Computed values

LDA gives the lead hafnium titanium oxide Pb₂HfTiO₆ in R3, no. 146 (remark: doubtful: it includes the strain energy of another functional's geometry) a formation energy per atom of -2.66 eV per atom.
LAK predicts that the indium gallium aluminum antimonide InGaAl₂Sb₄ in Cm, no. 8 (remark: doubtful: it includes the strain energy of another functional's geometry) has a formation energy per atom of -0.25 eV per atom.
Experiment gives BiPO4 (monoclinic, P21/c) a formation enthalpy of -1173 kJ/mol, or -2.026 eV/atom. PBEsol predicts that BiPO4 in Cmcm has a formation energy per atom of -2.01 eV per atom.
SevenNet-0 (machine-learned potential) predicts that TaAg₂ intermetallic in Cmcm, no. 63 has a formation energy per atom of 0.34 eV per atom.
rSCAN gives TaNbRu₂ intermetallic in P4/mmm, no. 123 a formation energy per atom of -0.32 eV per atom.
r2SCAN+rVV10 gives the sodium aluminum vanadium oxide NaAlVO₄ in I4̄, no. 82 (remark: doubtful: it includes the strain energy of another functional's geometry) a formation energy per atom of -2.71 eV per atom.
PBEsol gives half-Heusler LiCdSb a formation energy per atom of -0.38 eV per atom.
PET-MAD-S 1.6 (machine-learned potential) predicts that Au1 Cs1 Se1 Te1 Zn1 in C2/m, no. 12 has a formation energy per atom of -0.80 eV per atom.
r2SCAN predicts that Ta₂AgGa₅ intermetallic in P4/mmm, no. 123 has a formation energy per atom of 0.01 eV per atom.
PBEsol predicts that Ag1 Cd1 Cu1 Si1 Te4 in I4̄, no. 82 has a formation energy per atom of -0.12 eV per atom.
r2SCAN+D3(BJ) predicts that Ga2 Se1 Te2 in Cm, no. 8 has a formation energy per atom of -0.37 eV per atom.
PBEsol predicts that HfAuCuZn intermetallic in F4̄3m, no. 216 has a formation energy per atom of -0.32 eV per atom.
PBEsol gives Cl3 F1 Hg2 Tl4 in C222, no. 21 a formation energy per atom of -0.78 eV per atom.
vdW-DF-C09 gives Ge1 K2 Mg1 O4 in I4̄, no. 82 a formation energy per atom of -2.17 eV per atom.
MACE-MPA-0 (machine-learned potential) gives CuRh₂Pt intermetallic in I4/mmm, no. 139 a formation energy per atom of 0.00 eV per atom.
vdW-DF-cx gives VFe₄Pd intermetallic in F4̄3m, no. 216 (remark: doubtful: it includes the strain energy of another functional's geometry) a formation energy per atom of -0.01 eV per atom.
HSE06 predicts that Mg3Ru in P63/mmc has a formation energy per atom of 0.02 eV per atom.
r2SCAN gives C2 Ge1 Si1 in Ama2, no. 40 a formation energy per atom of 0.87 eV per atom.
optB86b-vdW gives Ru₄Ni₂Al₃Ga₃ intermetallic in I4/mmm, no. 139 (remark: doubtful: it includes the strain energy of another functional's geometry) a formation energy per atom of -0.49 eV per atom.
HSE06 predicts that the iridium germanide Ir₃Ge in I4/mcm, no. 140 has a formation energy per atom of -0.22 eV per atom.
LDA predicts that SnCdS2 in R-3m has a formation energy per atom of -0.55 eV per atom.
WC predicts that Al1 Hg1 P1 Se1 in R3m, no. 160 has a formation energy per atom of -0.39 eV per atom.
LDA predicts that InGaAt6 in C2 has a formation energy per atom of -0.48 eV per atom.
r2SCAN predicts that ZrCuSn intermetallic in P6̄m2, no. 187 has a formation energy per atom of -0.39 eV per atom.
PET-OMAD-S (machine-learned potential) predicts that CuPb2P3 in Imm2 has a formation energy per atom of 0.19 eV per atom.
PBEsol predicts that As1 Ga2 Sb5 Sn2 Zn2 in C2, no. 5 has a formation energy per atom of -0.04 eV per atom.
r2SCAN gives ScPdCuNi₃ intermetallic in R3m, no. 160 a formation energy per atom of -0.35 eV per atom.
r2SCAN gives Pt6Cd3Ag in Pm a formation energy per atom of -0.17 eV per atom.
r2SCAN+SOC predicts that IrCu₃ intermetallic in P6̄m2, no. 187 has a formation energy per atom of 0.07 eV per atom.
PET-OMAD-S (machine-learned potential) predicts that MoAlSb in I4mm has a formation energy per atom of -0.16 eV per atom.
r2SCAN gives As4 Ga5 In1 N1 P1 in Pmm2, no. 25 a formation energy per atom of -0.39 eV per atom.
r2SCAN gives the mercury tin sulfide HgSnS in P3m1, no. 156 a formation energy per atom of -0.23 eV per atom.